Computed values

Within DFT-PBE, face-centered cubic palladium is found to have a length of lattice vector a of 3.941 angstrom, a crystallographic density Dx of 11.55 g cm⁻³, a mean NN distance of 2.786 angstrom and a min. internuclear distance of 2.786 angstrom. In the lab, it shows a = 3.89 Å (fcc, 298 K) and a density of 12 g/cm³ (at STP).
A substitutional F impurity at the O site (site 2 of 4) in Ba2 O9 Sn1 Sr1 Zr2 (space group Cmmm) (sublattice concentration 1/18) was studied in DFT-PBE, where its length of lattice vector a equals 6.011 angstrom, its b-axis lattice constant equals 17.99 angstrom, its length of lattice vector c equals 4.208 angstrom, its average nearest-neighbor distance at the 2-coordinate dopant site equals 2.335 angstrom and its ΔV/V (per-atom volumes) equals 3.176 %.
A substitutional Ge impurity at the As site (site 3 of 3) in As3 Ga6 N1 P1 Sb1 (space group P1) (sublattice concentration 1/12) was studied in DFT-PBE, where its length of lattice vector a equals 3.926 angstrom, its b-axis lattice constant equals 7.955 angstrom, its length of lattice vector c equals 8.822 angstrom, its average nearest-neighbor distance at the 4-coordinate dopant site equals 2.416 angstrom and its ΔV/V (per-atom volumes) equals -0.038 %.
Within DFT-PBE, a substitutional B impurity at the Al site in Al2 Cu1 (space group P-3m1) (sublattice concentration 1/18) is found to have a length of lattice vector a of 2.870 angstrom, a length of lattice vector c of 6.146 angstrom, an average nearest-neighbor distance at the 12-coordinate dopant site of 2.764 angstrom and a ΔV/V (per-atom volumes) of -1.854 %.